Calculations on PdMnSb4 [P2/m] (all spins aligned parallel) with HSEsol yield a density of states within about 0.4 eV of the Fermi level of 0.357 states/eV per atom, a spin polarisation near the Fermi level of 0.58 % and a largest spin moment on one atom of 3.183 μB.